Within WC, In4O3 (indium oxide) (I4/mmm) is found to have a volume of 16.5 Å³ per atom.
Within r²SCAN+rVV10, Hf2SiPTe2 (P-4m2) is found to have a volume of 22.2 Å³ per atom.
Ni2AuSn (Ama2) (at 4 GPa) was studied in PBEsol, where its volume equals 14.1 Å³ per atom.
Within rVV10, C18H10Cl2O2Se2 (P-1) (under 2 GPa) is found to have a volume of 10.3 Å³ per atom.